{"compound": "Cs4Cu2AuAg", "space_group": "Pmm2", "method": "SCAN+rVV10", "remark": "doubtful: it includes the strain energy of another functional's geometry", "mixing energy relative to Cs4Au3Ag and Cs4Cu3Ag in the Pmm2 structure [meV atom⁻¹]": -15.00}